First-principles data

AsHS₂ (space group Pna2₁, no. 33), (210) face | GGA-PBEsol | E_surf 0.11 J/m²